Computed values

Within DFT (PBE), TaTiW2 (P4/mmm, tetragonal) is found to have a formation energy per atom of 0.00 eV/atom. Within PET-OMAD-S (machine-learned potential), 6H-SiC (P63mc) is found to have a formation energy per atom of -0.27 eV/atom. As measured, it has a formation enthalpy of -65.2 kJ/mol, or -0.338 eV/atom (6H, 298 K). Mg2HgSeTe2 (I-4m2, tetragonal) was studied in PET-OMAD-S (machine-learned potential), where its formation energy per atom equals -0.70 eV/atom. Within PET-OMat-S (machine-learned potential), CuAl (P-6m2) is found to have a formation energy per atom of -0.15 eV/atom. When CuAl (η2, C2/m) is measured, the formation enthalpy is -39.9 kJ/mol. Within DFT-LDA, HfTiGe2 (P4/mmm) is found to have a formation energy per atom of -0.58 eV/atom. Within MACE-MPA-0 (machine-learned potential), HfMoSi4 (P4/mmm, tetragonal) is found to have a formation energy per atom of -0.46 eV/atom. In3PAsSb (Imm2, orthorhombic) was studied in PET-OMAD-S (machine-learned potential), where its formation energy per atom equals -0.13 eV/atom. CuTaW2 (P4mm, tetragonal) was studied in r2SCAN meta-GGA, where its formation energy per atom equals 0.16 eV/atom. YNiBC (P4/nmm, tetragonal) was studied in MACE-MPA-0 (machine-learned potential), where its formation energy per atom equals -0.56 eV/atom. Within PET-OMAD-S (machine-learned potential), ordered Al0.25In0.75P (P-43m, cubic) is found to have a formation energy per atom of -0.29 eV/atom. Within r2SCAN meta-GGA, VCd3 (I4/mmm, tetragonal) is found to have a formation energy per atom of 0.18 eV/atom. Within DFT-LDA, W2Ge3 (I4/mmm) is found to have a formation energy per atom of 0.13 eV/atom.